First-principles data

The ligand transfer Cl* + H(Me2amd) → Me2amd* + HCl (Me2amd = N,N'-dimethylacetamidinate), which hands Me2amd to a top Co atom (originally bonded to 5 Cl) on CoCl2(10-14) (1.49 nm² cell) was studied in r2SCAN+rVV10 (remark: not checked against measurements), where its adsorption energy before reaction (negative if bound) equals -1.50 eV, its reaction energy (from the separated reactants to the adsorbed products, before desorption) equals 0.17 eV and its reaction energy (from the separated reactants to the separated products, in the surface's lowest form found) equals 0.17 eV.
Within ωB97X-D3(BJ), the prereaction complex for the ligand exchange GaH(CH3)2(g) + AlH3(g) → GaH2(CH3)(g) + AlH2(CH3)(g) (singlet spin state) is found to have an entropy at 298 K and 1 bar relative to the separated reactants of -155.7 J/(mol K), a Ga-Al distance (additional bond between the two reactants) of 2.59 Å, a Ga-Al Mayer bond order (additional bond between the two reactants) of 0.33, a H-Al distance (additional bond between the two reactants) of 1.73 Å, a H-Al Mayer bond order (additional bond between the two reactants) of 0.52 and a total Hirshfeld charge on the first reactant's atoms of 0.06 e.
One impact of a neutral 50 eV Ar atom on free monolayer of h-BN (incident at 30° from the normal, on a line that passes 1.61 Å from B at the top and 0.39 Å from N at the top, slab at 0 K) was studied in PBEsol on r2SCAN geometries (remark: not checked against measurements; one trajectory, not a mean), where its lasting energy change (of the relaxed slab and whatever left it, at rest, over the untouched slab and the free projectile) equals 13.11 eV.
Within r2SCAN+rVV10//rev-vdW-DF2, the reaction SiH2Cl2* → SiHCl2* + H* on Ni-terminated δ-Ni2Si(100) (axes b < a < c) precovered with 2.9 CH2CHCH2 per nm² (periodic surface cell of 1.05 square nanometres) (remark: the same calculation in rev-vdW-DF2 missed its lab check on clean surfaces' barriers; the layer rearranges into a higher form than its reference, and a lower one may exist) is found to have an activation barrier from the adsorbed reactant of 0.05 eV, a reverse activation barrier from the separately adsorbed products of 0.04 eV, an energy of the transition state relative to the gas-phase reactant of -1.51 eV and an energy of the transition state less that on the clean surface, both relative to the gas of 0.57 eV.
Within DD-r2SCAN, interstitial Rh in α-Al2O3 (R-3c) (in its lowest form at each charge) (remark: the supercell may bias an open shell's anisotropy; not checked against measurements) is found to have a lowest principal value of the elastic dipole (positive if it expands the crystal) (charge +1, Fermi level at the valence band top) of 23.2 eV, a middle principal value of the elastic dipole (positive if it expands the crystal) (charge +1, Fermi level at the valence band top) of 23.2 eV and a highest principal value of the elastic dipole (positive if it expands the crystal) (charge +1, Fermi level at the valence band top) of 38.1 eV.
Within transition-state theory on HSE06-D3(BJ)//r2SCAN+rVV10 with a CCSD(T) cluster correction, the reaction O-H* + Si3H8 → O-SiH2(SiH3)* + SiH4 (first ligand exchange) on a-SiO2 at a surface coverage of 4.1 OH/nm² (computational cell spanning 1.45 nm^2) (remark: r2SCAN+rVV10 missed its lab check on barriers; one patch of a glass that a learned potential made) is found to have a log10 of the rate of crossing the barrier in s⁻¹ (from the gas at 1 Torr, per free site, 100 °C) of -17.3, a log10 of the rate of crossing the barrier in s⁻¹ (from the gas at 1 Torr, per free site, 200 °C) of -13.7, a log10 of the rate of crossing the barrier in s⁻¹ (from the gas at 1 Torr, per free site, 300 °C) of -11.3, a log10 of the rate of crossing the barrier in s⁻¹ (from the gas at 1 Torr, per free site, 400 °C) of -9.6, a log10 of the rate constant of crossing the barrier in s⁻¹ (from the adsorbed state, 100 °C) of -15.2 and a log10 of the rate constant of crossing the barrier in s⁻¹ (from the adsorbed state, 200 °C) of -9.4.
oxygen vacancy (V_O) in amorphous indium tin zinc oxide with In:Sn:Zn = 3:1:2 (mean of the values at the individual sites) was studied in r²SCAN (remark: a learned potential made the glass; not checked against measurements; the RPA puts such levels lower in energy; some of its traps are shallow in r2SCAN, and may ionise in a larger cell; leaves out sites that trap nothing; at some sites another trap is over 1 eV lower), where its transition level below conduction band (+2/0) equals -0.67 eV, its transition level below conduction band (+2/0, after any downhill hop at each charge) equals -0.73 eV and its transition level below conduction band (+2/0, with both charges kept at one site) equals -0.39 eV.
Within LAK on r2SCAN geometries, InAs (F-43m) with Pb on 1.56% of the In sites (2.8×10²⁰ cm⁻³) (periodic array of neutral dopants, at the undoped r2SCAN+rVV10 lattice, no spin-orbit coupling) (remark: the same calculation in HSE06 missed its lab check; dopant states pin the Fermi level, so the carrier count is an estimate) is found to have a calculated change in the band gap on doping (between the host-like band edges) of -0.124 eV.
polar orthorhombic (Pca2_1) Hf0.5Zr0.5O2, La on 3.12% of cation sites, Gd on 3.12% of cation sites, compensating O vacancies on 1.56% of O sites (σ = 0, one Hf15Zr15LaGdO63 SQS supercell, coherent polarization reversal with polar/spacer layer exchange) was studied in r2SCAN+rVV10 (remark: not checked against measurements), where its switching barrier equals 53.0 meV per formula unit, its energy of the reversed state relative to the start, with the dopants left in place equals 17.2 meV per formula unit and its spontaneous polarization (half the charge switched along c) equals 48.0 μC/cm².
Within harmonic transition-state theory on optB88-vdW//rev-vdW-DF2, the dissociation of adsorbed HCOOH into COOH* and H* on Ru(0001) bearing 1.3 2,4-dimethylpentadienyl per nm² (1.59 nm² cell, dmpd: 2,4-dimethylpentadienyl) (remark: the same calculation in rev-vdW-DF2 missed its lab check on clean surfaces' barriers; the saddle has no imaginary mode on a rigid slab; any barrier to entering the layer is left out) is found to have a log10 of the reaction probability per collision from the gas (300 °C, if the layer doesn't block it) of -0.1.
Within HSE, a complex of a vanadium dopant on a Si site and a C-on-Si antisite in 4H-SiC (P63mc, hexagonal) (4H polytype, charge -1, spin 1, on the quasi-cubic site of Si and the quasi-cubic site of Si, about C1 symmetry, nucleus: Si with 4 C at 1.83 to 1.90 Å, 3.11 Å from the atom with the most spin) is found to have a net spin on the atom (in its Voronoi cell) of 0.010 electrons, a net s spin on the atom (in its PAW sphere) of 0.003 electrons and a net p spin on the atom (in its PAW sphere) of 0.004 electrons.
Within r²SCAN, a Zn–Si defect pair (Zn_Ga–Si_Ga) in beta-Ga2O3 (C2/m, monoclinic) (charge +1, at a 4-fold site of Ga, C1 symmetry, local vibrational mode: the 3rd highest of 4, mainly a stretch of O-Si) is found to have a share of the mode's kinetic energy (on an O 1.66 Å from the defect's Si) of 0.52, a share of the mode's kinetic energy (on the defect's Si) of 0.28, a share of the mode's kinetic energy (on an O 1.62 Å from the defect's Si) of 0.04 and a share of the mode's kinetic energy (on an O 1.67 Å from the defect's Si) of 0.03.
Within RPBE on r2SCAN geometries, Hf on Nb's site in amorphous Ni60Nb40 (mean over sites) (remark: not checked against measurements; a learned potential made the glass; only 2 sites gave a value) is found to have a substitution energy (against bulk Hf and bulk Nb) of -0.51 eV.
Within RPBE//rev-vdW-DF2, the dissociation of adsorbed SiH2Cl2 into adsorbed SiHCl2 and adsorbed H on the Si-terminated (011) surface of PtSi (b < a < c setting) precovered with 6.3 Cl per nm² (periodic surface cell of 1.58 square nanometres) (remark: not checked against measurements; the surface itself rearranges) is found to have a reaction energy (each species adsorbed separately) of 1.16 eV.
A Ga atom (neighbours O at 1.80, 1.83, 1.86 and 2.05 Å; nearest metal In at 3.02 Å; 2.29 Å from the defect) at an O vacancy (charge +2; the missing O was bonded to 1 In and 2 Ga; nearest metals Ga at 1.7 Å, Ga at 2.3 Å, In at 2.5 Å, Ga at 3.0 Å and Ga at 3.2 Å) in amorphous In-Ga mixed oxide with a molar In-to-Ga ratio of 1:5 was studied in r²SCAN (remark: not checked against measurements; a learned potential made the glass; without the cell's charged background, about 0.2 eV higher per unit of positive charge; with the core hole its sign may differ), where its initial-state Ga 1s binding-energy shift (relative to its element's mean in the defect-free film) equals 0.16 eV and its initial-state Ga 1s binding-energy shift (relative to the same atom without the defect) equals 0.65 eV.
Within r²SCAN, GaN:Ti (P63mc, [Ti] = 2.7×10²¹ cm⁻³, 6.25% of Ga sites) (periodic neutral doping, host r2SCAN lattice, single mirror plane at the site, without spin-orbit coupling) (remark: the same calculation in HSE06 missed its lab check; another form is close in energy, and other methods may prefer it; dopant states pin the Fermi level, so the carrier count is an estimate) is found to have an optical effective mass along c (undoped host with as many electrons in rigid bands) of 0.280 m_e and an optical effective mass perpendicular to c (undoped host with as many electrons in rigid bands) of 0.313 m_e.